Calculated properties

formula & system & functional & remark & initial-state Ga 1s binding energy relative to the average for gallium in the defect-free film [eV] & ΔE$_B$(Ga 1s, initial state) with respect to the same site in the defect-free cell [eV] \\
\hline
melt-quenched amorphous InGaZnO$_4$ (quench rate 3 K/ps) & Ga atom (bonded to 5 O; 3.70 Å from the defect) at an O vacancy holding one H (charge +1; as H on metal; the missing O was bonded to 2 Ga and 1 Zn; nearest metals Ga at 1.8 Å, Ga at 2.0 Å, Zn at 2.7 Å, Zn at 2.9 Å and Zn at 3.2 Å) & r²SCAN & not checked against measurements; a learned potential made the glass; without the cell's charged background, about 0.2 eV higher per unit of positive charge; with the core hole its sign may differ & 0.17 & -0.16 \\
amorphous In-Ga-Zn oxide (In:Ga:Zn = 3:1:2) & Ga atom (bonded to 4 O; 3.91 Å from the defect) at an O vacancy holding two H (charge 0; as two H on metals; the missing O was bonded to 4 In; nearest metals In at 1.9 Å, In at 2.2 Å, In at 2.4 Å, In at 2.4 Å and Ga at 3.4 Å) & r²SCAN & not checked against measurements; a learned potential made the glass; with the core hole its sign may differ & 0.30 & 0.05 \\
a-InGaZnO (In:Ga:Zn = 2:1:2) & Ga atom (bonded to 4 O; 3.61 Å from the defect) at interstitial H (charge -1; as H on metal; nearest metals Zn at 1.7 Å, In at 1.8 Å, In at 2.4 Å, In at 3.1 Å and Zn at 3.6 Å) & r²SCAN & not checked against measurements; a learned potential made the glass; usually not the lowest form at this charge; without the cell's charged background, about 0.2 eV higher per unit of positive charge; with the core hole its sign may differ & -0.42 & -0.28 \\
a-InGaZnO (In:Ga:Zn = 2:1:3) & Ga atom (with a share of the trapped electrons; neighbours O at 1.86, 1.90 and 1.98 Å; nearest metal In at 2.62 Å; 3.84 Å from the defect) at interstitial H (charge -1; as a hydroxyl; nearest metals Zn at 2.4 Å, Zn at 2.5 Å, In at 2.6 Å, In at 2.6 Å and In at 2.7 Å) & r²SCAN & not checked against measurements; a learned potential made the glass; metals trap two of the electrons, and in HSE06 such forms are almost never as stable as charge +1; includes a lasting rearrangement of the glass; without the cell's charged background, about 0.2 eV higher per unit of positive charge; with the core hole its sign may differ & 0.37 & 0.03 \\